DFT results

| crystal | symmetry | system | theory | substitution energy [eV] |
|---|---|---|---|---|
| LiScTi2O6 | Pmc21 | Pb substituting for Li, 1 in 4 | r2SCAN | 4.44 |